FeO8RbS2 [P-3] was studied in LDA (remark: not the ground state), where its largest spin moment on one atom equals 4.146 μB.
ordered Ba0.5Sr0.5PtAl6 [I4/mmm] was studied in LDA (remark: doubtful: it includes the strain energy of another functional's geometry), where its energy of mixing from BaPtAl6 and SrPtAl6 in the P4/mmm structure equals 0.493 meV/atom.